DFT results

formula & space group & case & functional & result \\
\hline
Cu3MoO3 & No. 12 & spin polarization neglected & r2SCAN & ΔHf -1.15 eV per atom \\
BaPd3Si5 & No. 186 & - & r2SCAN & computed E_gap 0.00 eV \\
MgVMo3N6 & No. 188 & - & PBEsol & ΔHf -0.86 eV per atom \\
Ca2PbTe3 & No. 71 & light: 638, lifetime: 1, gap: G0W0, bands: semilocal & a photovoltaic cell's simulation (drift-diffusion, with G0W0's gap and AMSET on r2SCAN's bands) & monochromatic cell efficiency η at 638 nm 0.00 % \\